Calculated properties

InGaZnO4 (amorphous), O atom (bonded to 1 In and 3 Zn; 3.85 Å from the defect) at interstitial H (charge -1; as a hydroxyl; nearest metals Zn at 2.4 Å, Ga at 2.4 Å, Zn at 2.5 Å, In at 2.7 Å and In at 2.8 Å); r²SCAN (remark: such values missed their lab check; a learned potential made the glass; metals trap two of the electrons, and in HSE06 such forms are almost never as stable as charge +1); electric quadrupole coupling constant C_Q of the O-17 nucleus: -1.42 MHz; EFG tensor asymmetry: 0.82